crystal, symmetry, case, method, remark, formation energy E_f [eV]
trigonal Ba3 Ca1 Ir2 O9, "P-3m1, trigonal", "neutral O vacancy defect (next to 1 Ir), 30-atom cell, from the pure elements", r2SCAN, -, 3.4
Ge1 Se2 Sn1, -, "neutral Ge vacancy defect (site 1 of 2) in a sheet, 32-atom cell, from the pure elements", vdW-DF-cx, doubtful: it includes the strain energy of another functional's geometry, 1.1
Sr2RhCoSi2, P-4m2, "neutral Co-on-Si antisite, 24-atom cell, from the pure elements", vdW-DF, doubtful: it includes the strain energy of another functional's geometry, 2.8
BaCa3Al8, R3m, "neutral Ba-on-Ca antisite (next to 12 Al, 3 Ba and 1 Ca), 48-atom cell, from the pure elements", rVV10, doubtful: it includes the strain energy of another functional's geometry, 0.3
monoclinic Cu3 Zn1, "C2/m, monoclinic", "neutral Cu vacancy defect (site 2 of 3), 32-atom cell, Zn-rich", vdW-DF-C09, doubtful: it includes the strain energy of another functional's geometry, 1.3
monoclinic Mg1 O6 Sn3 Zn2, "Cm, monoclinic", "neutral Sn vacancy defect (site 1 of 3), 24-atom cell, from the pure elements", HSE06+D3(BJ), doubtful: it includes the strain energy of another functional's geometry, 5.4
orthorhombic S8 Ta1 W3, "Imm2, orthorhombic", "neutral W vacancy defect (site 1 of 2), 24-atom cell, from the pure elements", BEEF-vdW, doubtful: it includes the strain energy of another functional's geometry, 5.6
tetragonal Pt1 Ru1 Sc1 Sn1, "I-4m2, tetragonal", "neutral Pt on the Sn site, 32-atom cell, from the pure elements", TPSS, doubtful: it includes the strain energy of another functional's geometry, 0.9
hexagonal As1 Li3, "P63/mmc, hexagonal", "neutral As vacancy defect, 24-atom cell, As-rich", PBEsol, -, 3.5
tetragonal Au1 Cu1 Mg4, "I422, tetragonal", "neutral Au on the Mg site, 48-atom cell, from the pure elements", PBEsol, -, -0.2
rhombohedral Ag2 La1 Zn1, "R-3m, rhombohedral", "neutral Ag on the Zn site, 32-atom cell, from the pure elements", PET-OMAD-S (machine-learned potential), -, 0.2
orthorhombic Al4 Ga1 P2 Sb3, "Imm2, orthorhombic", "neutral P vacancy defect, 30-atom cell, from the pure elements", r2SCAN, -, 3.9
tetragonal Ag4 Al1 In3 Sr2, "P-4m2, tetragonal", "neutral In on the Ag site (site 1 of 3), 30-atom cell, from the pure elements", r2SCAN, -, -0.4
monoclinic Ge1 Li2 Pb1 S3 Se1, "Cm, monoclinic", "neutral Ge on the Pb site, 32-atom cell, from the pure elements", r2SCAN, -, 1.4
trigonal Ac1 Fe1 H6 Na1, "P3m1, trigonal", "neutral H interstitial, 27-atom cell, from the pure elements", rSCAN, doubtful: it includes the strain energy of another functional's geometry, 0.9
cubic Al1 Mo1 O6 Sr2, "Fm-3m, cubic", "neutral O interstitial, 40-atom cell, from the pure elements", mBEEF, doubtful: it includes the strain energy of another functional's geometry, 1.5